compound  case  method  magnetic moment from the spin density inside the Cl's atomic spheres at a simulation time of 10.16 fs [μ_B]  magnetic moment from the spin density inside the Cl's atomic spheres at a simulation time of 22.5 fs [μ_B]  magnetic moment from the spin density inside the Cl's atomic spheres at a simulation time of 37.9 fs [μ_B]  magnetic moment from the spin density inside the Cl's atomic spheres at a simulation time of 55.5 fs [μ_B]  magnetic moment from the spin density inside the Cl's atomic spheres at a simulation time of 81.9 fs [μ_B]
Si(100)-(2×1):H surface (one H per dimer atom) after substitution of Cl for H at 5.1 sites/nm²  recoil ejection of Cl from the surface, kick along the outward normal to the Cl atom, which has 1 Cl-Si bond to the surface and is outermost, 1.18 nm² cell at 0 K, one trajectory after a recoil of 5.07 eV  r²SCAN molecular dynamics  0.00  0.00  0.00  0.37  0.49